Simulation summary

We ran r²SCAN+rVV10 on Na3MgBiSe (Cc) and found that its K0 is 28 GPa.
We ran r2SCAN on TiNbAlB6 (P-6m2) and found that its K0 is 256 GPa.